Calculated properties

Calculations on the aqueous Si(OH)2F-OSi(OH)3 + H3PO4 reaction (Si–O cleavage, SiO2 cluster model) (1 further explicit water, etchant at 1 mol/L, associative path) with PBE0-D3(BJ)/SMD//B3LYP-D4 (remark: this method missed its lab check) yield a Gibbs energy of activation at 25 °C taken as the largest increase from the reactants or any preceding minimum of 58.5 kJ mol⁻¹ and a log10 of the per-bond transition state theory rate in s⁻¹ at 25 °C in 1 M etchant of 2.5. Calculations on Si–C bond scission by water in the low-k SiOCH cluster model SiF3–CH3 under aqueous conditions (6 further explicit waters, in pure water, associative path) with r2SCAN-D4/SMD//B3LYP-D4 (remark: this method missed its lab check) yield a Gibbs energy of activation at 25 °C taken as the largest increase from the reactants or any preceding minimum of 124.4 kJ mol⁻¹ and a lg(k/s⁻¹) per bond from Eyring theory in pure H2O at 25 °C of -9.0. Calculations on the cleavage of the Hf–O bond by aqueous OH⁻ in the HfF3-OHf(OH)3 cluster model of HfO2 (3 further explicit waters, etchant at 1 mol/L, hydrolysis) with r2SCAN-D4/SMD//B3LYP-D4 (remark: this method missed its lab check; the metal has fewer neighbors than in many solids, so may react far more easily than its film; the metal may hold too few waters; ωB97M-V's barriers on metals are below measured ones; forms with a further bridge, which can be much lower, were left out) yield a Gibbs energy of activation at 25 °C taken as the largest increase from the reactants or any preceding minimum of 62.9 kJ mol⁻¹ and a log10 of the per-bond transition state theory rate in s⁻¹ at 25 °C in 1 M etchant of 1.8. With r2SCAN-D4/SMD//B3LYP-D4, we obtain for the aqueous cleavage of the Si-O bond of Si(OSiH3)(OH)2-OSiH3 (a cluster model of SiO2) by H3PO4 (1 further explicit water, etchant at 1 mol/L, associative path) (remark: this method missed its lab check) a Gibbs energy of activation at 25 °C taken as the largest increase from the reactants or any preceding minimum of 70.8 kJ mol⁻¹ and a log10 of the per-bond transition state theory rate in s⁻¹ at 25 °C in 1 M etchant of 0.4. Calculations on the Si(NH2)2(OH)-NHSiH3 + HF reaction in water (Si–N bond breaking, silicon nitride cluster model) (6 further explicit waters, etchant at 1 mol/L, an alternative to the lowest path found, associative path) with ωB97M-V/C-PCM//B3LYP-D4 (remark: this method missed its lab check; rough, as a constrained structure stands in for a saddle; ωB97M-V's Si-N barriers are far below those from measured etch rates) yield a Gibbs energy of activation at 25 °C taken as the largest increase from the reactants or any preceding minimum of 45.0 kJ mol⁻¹. Calculations on the aqueous GeH(SiH3)2-OH + H3PO4 reaction (Ge–O cleavage, SiGe cluster model) (3 further explicit waters, etchant at 1 mol/L, associative path) with r2SCAN-D4/SMD//B3LYP-D4 (remark: this method missed its lab check) yield a Gibbs energy of activation at 25 °C taken as the largest increase from the reactants or any preceding minimum of 39.3 kJ mol⁻¹ and a log10 of the per-bond transition state theory rate in s⁻¹ at 25 °C in 1 M etchant of 5.9. With r2SCAN-D4/SMD//B3LYP-D4, we obtain for breaking of the Si-O bond in Si(C(CH3)3)(OH)2-OSiH3 by HF2⁻ in water (a low-k film or silane monolayer modelled as a cluster) (3 further explicit waters, etchant at 1 mol/L, associative path) (remark: this method missed its lab check) a Gibbs energy of activation at 25 °C taken as the largest increase from the reactants or any preceding minimum of 66.1 kJ mol⁻¹ and a log10 of the per-bond transition state theory rate in s⁻¹ at 25 °C in 1 M etchant of 1.2. With LC-ωPBE-D3(BJ)/SMD//B3LYP-D4, we obtain for the cleavage of the Sc–O bond by aqueous HF2⁻ in the Sc(OH)F(H2O)-OSc(OH)2(H2O) cluster model of Sc2O3 (3 further explicit waters, etchant at 1 mol/L, an alternative to the lowest path found, a path on which the metal first binds the new group) (remark: this method missed its lab check; the metal has fewer neighbors than in many solids, so may react far more easily than its film; the metal may hold too few waters; ωB97M-V's barriers on metals are below measured ones; forms with a further bridge, which can be much lower, were left out) a Gibbs energy of activation at 25 °C taken as the largest increase from the reactants or any preceding minimum of 49.2 kJ mol⁻¹. Calculations on the aqueous cleavage of the Si-O bond of Si(OH)3-OSi(OSiH3)3 (a cluster model of SiO2) by HF2⁻ (3 further explicit waters, etchant at 1 mol/L, associative path) with r2SCAN-D4/SMD//B3LYP-D4 (remark: this method missed its lab check) yield a Gibbs energy of activation at 25 °C taken as the largest increase from the reactants or any preceding minimum of 39.6 kJ mol⁻¹ and a log10 of the per-bond transition state theory rate in s⁻¹ at 25 °C in 1 M etchant of 5.8. Calculations on the aqueous reaction in which H2O2 combined with HCl oxidizes the silicon–silicon bond of SiF3-SiH3 (a molecular model of silicon) (3 further explicit waters, etchant at 1 mol/L, its parts already together, multistep oxidation) with ωB97M-V/C-PCM//B3LYP-D4 (remark: this method missed its lab check) yield a Gibbs energy of activation at 25 °C taken as the largest increase from the reactants or any preceding minimum of 73.1 kJ mol⁻¹ and a base-10 logarithm of the per-bond Eyring rate in s⁻¹ at 25 °C and a pre-associated etchant concentration of 1 mol L⁻¹ of 0.0. With PBE0-D3(BJ)/SMD//B3LYP-D4, we obtain for the aqueous reaction in which the ClO⁻ anion oxidizes the silicon–germanium bond of the SiGe model cluster SiH(OH)2-GeH3 (3 further explicit waters, etchant at 1 mol/L, multistep oxidation) (remark: this method missed its lab check; only the oxidant's O transfer was searched, and its Cl transfer may be much faster; ωB97M-V's barriers for Ge and SiGe are far above those from measured etch rates) a Gibbs energy of activation at 25 °C taken as the largest increase from the reactants or any preceding minimum of 36.6 kJ mol⁻¹ and a log10 of the per-bond transition state theory rate in s⁻¹ at 25 °C in 1 M etchant of 6.4. Calculations on the aqueous MoO2(OH)-OMoO2OH + HF reaction (Mo–O cleavage, MoO3 cluster model) (6 further explicit waters, etchant at 1 mol/L, an alternative to the lowest path found, a path on which the metal first binds the new group) with PBE0-D3(BJ)/SMD//B3LYP-D4 (remark: this method missed its lab check; the metal has fewer neighbors than in many solids, so may react far more easily than its film; the metal may hold too few waters; ωB97M-V's barriers on metals are below measured ones; forms with a further bridge, which can be much lower, were left out) yield a Gibbs energy of activation at 25 °C taken as the largest increase from the reactants or any preceding minimum of 38.9 kJ mol⁻¹. With ωB97M-V/SMD//B3LYP-D4, we obtain for aqueous germanium–hydrogen bond oxidation in the GeH(SiH3)2–H cluster model of SiGe with H2SO5 as the oxidant (3 further explicit waters, etchant at 1 mol/L, its parts already together, one-step oxidation) (remark: this method missed its lab check; B3LYP-D4 and ωB97M-V disagree, so the saddle may be misplaced; probably too high, as this functional overestimates saddles with a long O-O bond; ωB97M-V's barriers for Ge and SiGe are far above those from measured etch rates) a Gibbs energy of activation at 25 °C taken as the largest increase from the reactants or any preceding minimum of 129.6 kJ mol⁻¹ and a base-10 logarithm of the per-bond Eyring rate in s⁻¹ at 25 °C and a pre-associated etchant concentration of 1 mol L⁻¹ of -9.9. With DLPNO-CCSD(T)/CBS//B3LYP-D4 plus ωB97M-V/SMD solvation, we obtain for Al-O bond scission in Al(OH)2(H2O)-OSi(OH)3 (Al silicate cluster model) by H2O2 in water without O-O bond cleavage (3 further explicit waters, etchant at 1 mol/L, a path on which the metal first binds the new group) (remark: this method missed its lab check; the metal has fewer neighbors than in many solids, so may react far more easily than its film; the metal may hold too few waters; ωB97M-V's barriers on metals are below measured ones; forms with a further bridge, which can be much lower, were left out) a Gibbs energy of activation at 25 °C taken as the largest increase from the reactants or any preceding minimum of 50.1 kJ mol⁻¹ and a log10 of the per-bond transition state theory rate in s⁻¹ at 25 °C in 1 M etchant of 4.0. With ωB97M-V/C-PCM//B3LYP-D4, we obtain for the cleavage of the Si–O bond in Si(OH)3-OH by aqueous HF2⁻ (6 further explicit waters, etchant at 1 mol/L, an alternative to the lowest path found, associative path) (remark: this method missed its lab check) a Gibbs energy of activation at 25 °C taken as the largest increase from the reactants or any preceding minimum of 58.2 kJ mol⁻¹. Calculations on the aqueous cleavage of the Si-N bond of Si(NH2)2(OH)-NHSiH3 (a cluster model of silicon nitride) by HF2⁻ (4 further explicit waters, etchant at 1 mol/L, associative path) with ωB97M-V/SMD//B3LYP-D4 (remark: this method missed its lab check; probably overstates the barrier, as another protonated group would leave first; ωB97M-V's Si-N barriers are far below those from measured etch rates) yield a Gibbs energy of activation at 25 °C taken as the largest increase from the reactants or any preceding minimum of 72.5 kJ mol⁻¹, a log10 of the per-bond transition state theory rate in s⁻¹ at 25 °C in 1 M etchant of 0.1 and a log_10 of the second-order transition-state theory rate constant per bond in M⁻¹ s⁻¹ (25 °C, dilute limit) of 6.0.